Calculated properties

[HSE] HfZr4Zn (space group P4/mmm), (110) surface, 6.6 Å film: work function = 3.95 eV
[LDA] (110) Co4AgAl5 surface (space group P4/mmm), 4.0 Å slab: work function = 4.86 eV
[vdW-DF-cx] BaPbI (space group R-3m), isolated sheet, 2 ML (remark: doubtful): work function = 4.66 eV
[HSE] (110) Ti2Pd3 surface (space group Cmcm), 17.8 Å slab: work function = 3.94 eV
[r²SCAN] (10-10) Hf3Ir3GaGe2 surface (space group P-62m), 5.6 Å slab: work function = 4.15 eV
[r2SCAN+D3(BJ)-ATM] (110) TiIrCuAl surface (space group F-43m), 8.5 Å slab: work function = 4.39 eV
[LDA] ordered InTe0.125S0.25Se0.625, neutral indium vacancy (site 1 of 8) in a sheet, supercell size: 32 atoms (remark: doubtful): work function = 5.55 eV
[GGA-PBEsol] (100) Sc2SnO2 surface (space group I4/mmm), 5.3 Å slab: work function = 3.61 eV
[r2SCAN+D3(BJ)] (100) TiV5 surface (space group Cmmm), 4.3 Å slab: work function = 4.42 eV
[HSE] WMoSi2 (space group P4mm), (110) surface, 6.7 Å film: work function = 4.48 eV
[HSE] WSnS4, chromium-for-tin substitution in a sheet, site fraction 1/6: work function = 6.08 eV
[GGA-PBEsol] (11-20) Hf2ZrVN4 surface (space group R3m), 6.3 Å slab: work function = 3.35 eV
[HSE] (010) PtAg surface (space group Pmmn), 9.4 Å slab (remark: doubtful: the cells may differ in a second way, such as a distortion that only some of them made, so their differences needn't come from the stated change): work function = 4.96 eV
[HISS] (110) Co4PdAl5 surface (space group P4/mmm), 7.9 Å slab: work function = 4.73 eV
[r2SCAN+rVV10] (11-20) AuAg surface (space group P-6m2), 8.6 Å slab: work function = 4.60 eV
[LDA] MnSnS4, isolated sheet: work function = 6.33 eV